DFT results

r2SCAN meta-GGA run on CaLa₃Mg₅ (space group Pm) finished: net magnetic moment = 0.00 μB per atom
r2SCAN+rVV10 run on CoC (space group R3̄m) (remark: the magnetic order is undecided) finished: net magnetic moment = 0.89 μB per atom
r2SCAN+rVV10 run on IrSe2 (space group Pa-3) finished: net magnetic moment = 0.00 μB per atom
r2SCAN+U run on HfTi₄V₆O₁₆ (space group R3̄m) finished: net magnetic moment = 0.00 μB per atom